First-principles data

Q: What does r²SCAN ΔSCF on r²SCAN+rVV10 geometries give for a C atom (in a molecule with no bond to the surface; bonded to 3 H and C; one of 4 alike) of intact adsorbed SiH3(NiPr2) on bare Rh(111) slab (adsorption density 1.01 nm⁻²) (remark: its lab check passed, but had no case like this; at best metastable, as a reacted form is lower)?
A: The C 1s BE (vs. E_F, one-point calibration to experiment) is 284.01 eV.

Q: What does HSE06 ΔSCF on r²SCAN+rVV10 geometries give for a C atom (in C4H10AlO; bonded to 3 H and C; one of 2 alike) of the adsorbed product of the step O-AlEt2* + H2O2 → O-AlEt(OEt)* + H2O (earlier: AlEt3 monomer binds at O-H and loses Et as C2H6) on (0001)-oriented α-Al2O3 with its surface hydroxylated to 15.3 bridging OH per nm² (adsorption density 0.73 nm⁻²) (remark: its lab check passed, but had no case like this; the product may have lower forms)?
A: The E_B(C 1s) (adsorbate-free surface E_vac = 0, calibrated to one experimental line) is 288.83 eV.

Task: estimate the HSE06 ΔSCF on r²SCAN+rVV10 geometries result for a C atom (in C4H10BO2; bonded to 2 H, O and C; one of 2 alike) of the adsorbed product of the step O-H* + B(OEt)3 → O-B(OEt)2* + EtOH on α-cristobalite SiO2(101) with 4.9 single silanols per nm² (coverage 0.61 per nm²) (remark: its lab check passed, but had no case like this; the product may have lower forms).
Answer: E_B(C 1s) (adsorbate-free surface E_vac = 0, calibrated to one experimental line) 291.97 eV

Task: estimate the r²SCAN ΔSCF on r²SCAN+rVV10 geometries result for a C atom (in C8H20N2Si; bonded to N and 3 C; C-N 1.51 Å, C-C 1.52 to 1.53 Å) of reacted SiH2(NHtBu)2 (split into C8H20N2Si (on Ir) and 2 × H (on Ir)) on bare Ir(111) (coverage 0.63 per nm²) (remark: its lab check passed, but had no case like this; other products may be lower).
Answer: C 1s BE (vs. E_F, one-point calibration to experiment) 285.72 eV

Q: What does r²SCAN ΔSCF on r²SCAN+rVV10 geometries give for a C atom (bonded to 3 C and Ru; one of 2 alike) of intact adsorbed Ru(EtCp)2 on hydroxylated monoclinic ZrO2(-111), with 4.5 bridging OH per nm² (coverage 0.75 per nm²) (remark: its lab check passed, but had no case like this)?
A: The E_B(C 1s) (adsorbate-free surface E_vac = 0, calibrated to one experimental line) is 289.58 eV.

Task: estimate the HSE06 ΔSCF on r²SCAN+rVV10 geometries result for a C atom (bonded to 2 H, O and C; one of 4 alike) of intact adsorbed Si(OEt)4 on clean m-HfO2(-111) (adsorption density 0.76 nm⁻²) (remark: its lab check passed, but had no case like this).
Answer: E_B(C 1s) (adsorbate-free surface E_vac = 0, calibrated to one experimental line) 291.90 eV

Task: estimate the PBEsol ΔSCF on r²SCAN+rVV10 geometries result for a C atom (in C4H10AlO; bonded to 3 H and Al) of the adsorbed product of the step AlMe2(OiPr) → AlMe(OiPr)* + Me* on clean TiN(100) slab (adsorption density 0.86 nm⁻²) (remark: its lab check passed, but had no case like this; the program warned about the relaxation's electronic state; the product may have lower forms; the hole is probably overscreened in this small cell).
Answer: C 1s BE (vs. E_F, one-point calibration to experiment) 284.72 eV

Task: estimate the r²SCAN ΔSCF on r²SCAN+rVV10 geometries result for a C atom (in C2H3O; bonded to O and C, and to 3 Ta of the surface) of reacted acetic acid (split into C2H3O (on Ta), O (on Ta) and H (on Ta)) on bare θ-TaN(0001), ending in Ta (adsorption density 1.12 nm⁻²) (remark: its lab check passed, but had no case like this; the surface is metastable, as it has a lower form; other products may be lower).
Answer: C 1s BE (vs. E_F, one-point calibration to experiment) 284.87 eV